Computed values

r2SCAN+rVV10 predicts that rutile TiO2 with 1 Zr for Ti in 8 formula units ((110) film at -2% biaxial strain, space group Imm2) (remark: not checked against measurements; for one orientation of the dopants) has a strain energy relative to the stress-free cell of 40.1 meV per formula unit and a mean in-plane stress (positive if tensile) of -11.0 GPa.

DFT-LDA predicts that rutile TiO2 with 1 Al for Ti and 1 F for O in 8 formula units (lowest arrangement found, (001) film at -2% biaxial strain, space group Cm) (remark: not checked against measurements) has a strain energy relative to the stress-free cell of 28.2 meV per formula unit and a mean in-plane stress (positive if tensile) of -7.8 GPa.

GGA-PBEsol gives Al-doped rutile TiO₂ with 2 Al replacing Ti and 1 O vacancy per 16 formula units (lowest arrangement found, (101) film strained 50% of the way to the lattice of SnO2, space group P1) (remark: not checked against measurements; the rutile cell can't hold a distortion that may lower it; for one orientation of the dopants) a strain energy relative to the stress-free cell of 34.5 meV per formula unit, a mean in-plane stress (positive if tensile) of 6.7 GPa, a strain imposed on the film's plane through the basal lattice constant (positive if tensile) of 2.06 % and a strain imposed on the film's plane through lattice constant c (positive if tensile) of 4.75 %.

DFT-LDA predicts that perovskite SrTiO₃ with 1 Sr replaced by La and 1 Ti by Al in a supercell of 4 formula units (lowest arrangement found, (001) film clamped to the lattice of SrRuO3, space group P1) (remark: not checked against measurements; for one orientation of the dopants) has a strain energy relative to the stress-free cell of 20.6 meV per formula unit, a mean in-plane stress (positive if tensile) of 3.9 GPa and an imposed biaxial strain (positive if tensile) of 1.01 %.

GGA-PBEsol gives RP Sr₂TiO₄ ((001) film clamped to the lattice of SrRuO3, space group I4/mmm) (remark: not checked against measurements) a strain energy relative to the stress-free cell of 8.2 meV per formula unit, a mean in-plane stress (positive if tensile) of 1.9 GPa and an imposed biaxial strain (positive if tensile) of 0.72 %.

r2SCAN+rVV10 gives the perovskite polymorph of SrTiO₃ ((111) film clamped to the lattice of SrVO3, space group P-1) (remark: not checked against measurements) a strain energy relative to the stress-free cell of 56.7 meV per formula unit, a mean in-plane stress (positive if tensile) of -8.0 GPa and an imposed biaxial strain (positive if tensile) of -2.03 %.

DFT-LDA gives the perovskite polymorph of CaTiO₃ ((001) film clamped to the lattice of LaNiO3, space group P21/m) (remark: not checked against measurements) a strain energy relative to the stress-free cell of 0.4 meV per formula unit, a mean in-plane stress (positive if tensile) of -0.6 GPa and an imposed biaxial strain (positive if tensile) of -0.22 %.

DFT-LDA gives a rock-salt MgO supercell with 1 of its 16 Mg atoms replaced by Be ((001) film at +1% biaxial strain, space group Cm) (remark: not checked against measurements) a strain energy relative to the stress-free cell of 3.5 meV per formula unit and a mean in-plane stress (positive if tensile) of 3.1 GPa.

DFT-LDA gives rutile TiO2 ((100) film clamped to the lattice of RhO2, space group Pnn2) (remark: not checked against measurements) a strain energy relative to the stress-free cell of 77.6 meV per formula unit, a mean in-plane stress (positive if tensile) of 5.8 GPa, a strain imposed on the film's plane through the basal lattice constant (positive if tensile) of -2.71 % and a strain imposed on the film's plane through lattice constant c (positive if tensile) of 4.85 %.

GGA-PBEsol predicts that perovskite (SrTiO₃)_4 containing 1 substitutional Ba at Sr positions ((001) film at -1% biaxial strain, space group P4mm) (remark: not checked against measurements; for one orientation of the dopants; its symmetry isn't settled) has a strain energy relative to the stress-free cell of 8.2 meV per formula unit and a mean in-plane stress (positive if tensile) of -2.6 GPa.

GGA-PBEsol gives TiO₂ in the rutile structure with Ge occupying 1 of the Ti sites in 8 formula units ((101) film clamped to the lattice of MoO2, space group P1) (remark: not checked against measurements) a strain energy relative to the stress-free cell of 99.7 meV per formula unit, a mean in-plane stress (positive if tensile) of 9.7 GPa, a strain imposed on the film's plane through the basal lattice constant (positive if tensile) of 5.89 % and a strain imposed on the film's plane through lattice constant c (positive if tensile) of -5.55 %.

GGA-PBEsol predicts that the perovskite polymorph of SrTiO₃ ((111) film clamped to the lattice of SrNbO3, space group Cc) (remark: not checked against measurements) has a strain energy relative to the stress-free cell of 96.9 meV per formula unit, a mean in-plane stress (positive if tensile) of 8.3 GPa and an imposed biaxial strain (positive if tensile) of 2.99 %.